{"compound": "α-cristobalite SiO2(101) with 4.9 single silanols per nm²", "system": "Si atom (in C3H9O2Si; bonded to 2 O and C, and to O of the surface) of the adsorbed product of the step O-H* + SiMe(OMe)3 → O-SiMe(OMe)2* + MeOH, coverage 0.61 per nm²", "method": "HSE06 ΔSCF on r²SCAN+rVV10 geometries", "remark": "its lab check passed, but had no case like this; the product may have lower forms", "BE(Si 2p3/2) relative to E_vac of the surface prior to adsorption (single-line experimental calibration) [eV]": 108.19, "Si 2p3/2 binding energy shift relative to the substrate peak [eV]": -0.50}
{"compound": "rearranged fluorinated m-HfO2(-111) with surface F, after HF adsorption to a coverage of 1.5 nm⁻²", "system": "removal of one surface atom as HfF4(g), 1.31 nm^2 surface supercell", "method": "rev-vdW-DF2//r²SCAN+rVV10", "remark": "not checked against measurements; a rebuilt layer, which a real surface needn't reach; an upper bound", "E_rem, lowest value among the sites found, any ligands sourced from the surface [eV]": 2.23}